crystal; case; theory; remark; result
SiO₂ in the amorphous state; one Xe atom; transition-state theory on PBE0-D3(BJ) on r2SCAN+rVV10 geometries; "not checked against measurements; a learned potential made the glass; uncertain by an order of magnitude or more; a real film may be far more permeable"; "median log10 gas permeability over 5 cells (mol·m⁻¹·s⁻¹·Pa⁻¹, dilute limit, 25 °C) -54.4; median log10 gas permeability over 5 cells (mol·m⁻¹·s⁻¹·Pa⁻¹, dilute limit, 200 °C) -39.7; median log10 gas permeability over 5 cells (mol·m⁻¹·s⁻¹·Pa⁻¹, dilute limit, 400 °C) -32.2; median log10 gas permeability over 5 cells (mol·m⁻¹·s⁻¹·Pa⁻¹, dilute limit, 900 °C) -24.6"
a-SiOC (9 at.% C, H-free, Si₄₂C₁₀O₆₄ supercell); one Xe atom, at the bottleneck of one simulation cell, within a ring of 6 Si, 1 C and 5 O, centered 1.78 Å from the nearest atom of the unperturbed glass, shortest contact Xe···O 2.57 Å; transition-state theory on r2SCAN+rVV10; "not checked against measurements; the glass is a bond-switching model; may hold only below about 10^3 Pa; uncertain by an order of magnitude or more; a real film may be far more permeable"; decimal logarithm of the permeability P (mol m⁻¹ s⁻¹ Pa⁻¹) of that simulation cell in the dilute-gas limit at 25 °C -113.1
hydrogenated amorphous silicon nitride (SiN:H) with 20% H (modelled as Si44N62H26); one NO molecule; transition-state theory on rev-vdW-DF2 on r2SCAN+rVV10 geometries; "not checked against measurements; the glass is a bond-switching model; the search can miss sites where the gas takes an electron or reacts; for the intact gas, which may also react with the glass; uncertain by an order of magnitude or more; a real film may be far more permeable; in some cells the gas is partly an ion, which semilocal DFT favours, or the gas reacts beyond the saddle, or some of the gas's spin passes to the glass"; "median log10 gas permeability over 5 cells (mol·m⁻¹·s⁻¹·Pa⁻¹, dilute limit, 25 °C) -47.2; median log10 gas permeability over 5 cells (mol·m⁻¹·s⁻¹·Pa⁻¹, dilute limit, 200 °C) -35.7; median log10 gas permeability over 5 cells (mol·m⁻¹·s⁻¹·Pa⁻¹, dilute limit, 400 °C) -29.8"
Ta₂O₅ in the amorphous state; one H2O molecule; transition-state theory on rev-vdW-DF2 on r2SCAN+rVV10 geometries; "not checked against measurements; a learned potential made the glass; may hold only below about 10^-4 Pa; for the intact gas, which may also react with the glass; uncertain by an order of magnitude or more; a real film may be far more permeable; in some cells a lower path may be missing, or the top is approximate, as no saddle converged, or the gas reacts beyond the saddle, or one of the path's saddles is unconfirmed, so the barrier may be too low"; median log10 gas permeability over 5 cells (mol·m⁻¹·s⁻¹·Pa⁻¹, dilute limit, 25 °C) -36.8